{"formula": "orthorhombic CH6ClN2NaO2", "sg": "Pmn21, #31", "xc": "r2SCAN+rVV10", "upper bound on the polarization switching barrier [meV per atom]": 144, "polar well depth ΔE per atom (upper bound) [meV per atom]": 144, "upper bound on the ideal switching field [MV/cm]": 277, "nonpolar reference energy per atom above the polar state [meV per atom]": 144}
{"formula": "cubic O1 Se1 Zr1", "sg": "P213, #198", "xc": "DFT-r2SCAN", "remark": "signs depend on the cell's orientation", "second-order nonlinear coefficient d14 [pm/V]": 37.1}
{"formula": "hexagonal ordered W0.75Mo0.25Se2", "sg": "P-6m2, #187", "xc": "r2SCAN and r2SCAN+rVV10", "remark": "signs depend on the cell's orientation", "electronic term of the EO tensor element r22 [pm/V]": -0.11}
{"formula": "orthorhombic Cu2 K3 O4", "sg": "Cmcm, #63", "case": "at 300 K", "xc": "DFT-r2SCAN", "κ_L,a [W/m·K]": 2.4, "κ_L along b [W/m·K]": 1.6, "LTC along the c-axis [W/m·K]": 3.6}